Simulation summary

Calculations on an ordered monolayer of the thiol C6H5F9S (R-SH → RS* + ½ H2, R = 1H,1H,2H,2H-perfluorohexyl) on bare TiN(100) surface (areal density 3.74 nm⁻², 2-molecule supercell) with r2SCAN+rVV10 on rev-vdW-DF2 geometries (remark: not checked against measurements) yield an energy of reaction per attached molecule starting from the unfunctionalised substrate and the gas (negative if downhill) of -1.80 eV and a work function of the bare surface of 2.78 eV.

With optB88-vdW on rev-vdW-DF2 geometries, we obtain for an ordered monolayer of the carboxylic acid C19H38O2 (R-COOH → RCOO* + ½ H2, R = octadecyl) on bare β-Mo2N(001) (5.54 molecules per nm², 1 per cell) (remark: not checked against measurements; r2SCAN+rVV10's magnetism here may be an artefact; the uncoated surface has a lower, rebuilt form) an energy of reaction per attached molecule starting from the unfunctionalised substrate and the gas (negative if downhill) of -4.56 eV.